At the r²SCAN level, an O atom (bonded to 2 In, 1 Ga and 1 Zn; 2.73 Å from the defect) at an O vacancy holding one H (charge -1; as H on metal; the missing O was bonded to 1 In and 2 Zn; nearest metals Zn at 1.9 Å, In at 2.2 Å, Zn at 2.4 Å, Ga at 3.0 Å and Zn at 3.5 Å) in InGaZnO₄ in the amorphous state (remark: not checked against measurements; a learned potential made the glass; metals trap two of the electrons, and in HSE06 such forms are almost never as stable as charge +1; without the cell's charged background, about 0.2 eV higher per unit of positive charge; with the core hole its sign may differ) shows an initial-state contribution to the O 1s binding energy shift from the average over O atoms in the defect-free film of 0.54 eV and an initial-state ΔBE(O 1s) vs. the same atom without the defect of 0.14 eV.